Simulation summary

- BaRe2O8·H2O (P-1), (001) surface, ending in half a plane of H over half a plane of O, half a plane of H and 2 O and, on the other side, ending in half a plane of H over half a plane of O, half a plane of H and O: r²SCAN surface energy averaged over both terminations 0.21 J/m², average isotropic surface stress (positive = tensile) 0.2 N/m
- orthorhombic LaCrS3(101) slab (Pnma), terminated by S over La: r²SCAN direction-averaged surface stress (tensile positive) 1.0 N/m
- orthorhombic CaNiGe2(110) slab (Cmcm), terminated by Ca over Ge: r²SCAN workfunction 3.2 eV
- monoclinic Ca2P2S6(100) slab (P21/c), terminated by S over S and Ca, from the bulk band edges: r²SCAN electron affinity (EA) 2.8 eV
- orthorhombic TiGeO4 (Cmmm), O vacancy defect, 4h site at (0.2, 0, 0.5): r²SCAN with HSE06 band edges (remark: further charges may be stable) trap level E_t − E_v (+/2+) 2.70 eV, trap depth E_c − E_t (+/2+) 0.20 eV, trap level E_t − E_v (0/+) 2.79 eV, trap depth E_c − E_t (0/+) 0.10 eV
- orthorhombic SrSi2O5(112) slab (Cmce), terminated by a half layer of O over SiO2, from the bulk band edges: r²SCAN electron affinity (EA) 1.4 eV
- cubic Ti3AlC4 (Pm-3m), zinc dissolved at low concentration: r²SCAN (remark: it replaces C; with a chemical potential of 0.0 eV for the replaced atom) impurity solution energy relative to its pure element 0.96 eV
- beta-SnB4O7, C substitutional on O, on the 4b lattice site at 0.22, 0.87, 0.27: r²SCAN with HSE06 band edges (remark: further charges may be stable) trap level E_t − E_v (−/0) 1.01 eV, trap depth E_c − E_t (−/0) 3.79 eV, trap level E_t − E_v (2−/−) 2.35 eV, trap depth E_c − E_t (2−/−) 2.44 eV
- monoclinic Cu2SiS3, Al substitutional on Si: r²SCAN with HSE06 band edges number of unpaired electrons per defect of charge 0 1, number of unpaired electrons per defect of charge -1 0.00
- okayamalite (Ca2SiB2O7), P substitutional on Si: r²SCAN with HSE06 band edges emission FWHM at 300 K for hole capture in charge state -2 0.94 eV
- Zr4Al3C6 (P63/mmc), (10-12) surface, ending in Al over Zr (out of 3 Zr), C (out of AlC2), Al, C (out of 4 C), AlC (out of AlC2), Zr (out of 3 Zr), C, half a plane of C, Zr, Al, 2 Zr (out of 3 Zr), C (out of AlC2), Al, 3 C (out of 4 C), AlC (out of AlC2), 2 Zr (out of 3 Zr) and C: r²SCAN direction-averaged surface stress (tensile positive) 2.3 N/m
- rhombohedral Ba2La2CoTe2O12(01-15) slab (R-3), terminated by O (out of TeO3) over LaO2, Ba, O, TeO2 (out of TeO3), Co, TeO3, O, Ba, LaO2, LaO2, Ba, O, TeO3 and Co, from the bulk band edges: r²SCAN+U electron affinity (EA) 2.4 eV
- rock-salt LaTe (Fm-3m), (111) surface, ending in half a plane of Te over La: r²SCAN+rVV10 surface energy γ 1.1 J/m²
- Li3P7 (P212121), Se on P's site, site 4a at 0.03 0.93 0.23, in the growth that favours it most: r²SCAN with HSE06 band edges defect formation energy at the valence band maximum (q = +1) 0.89 eV, defect formation energy at the valence band maximum (q = 0) 2.34 eV, defect formation energy at the valence band maximum (q = -1) 3.84 eV
- SrGa2(P2O7)2 (P-1), (001) surface, ending in half a plane of SrGa over O, from the bulk band edges: HSE ionisation energy 6.9 eV
- L12 Mn3Ge (Pm-3m), dilute C solute on Ge's site: r²SCAN solution energy at the solubility limit 2.96 eV, volume difference relative to the pure host -2.5 Å³ per solute atom, solute magnetic moment 0.3 μB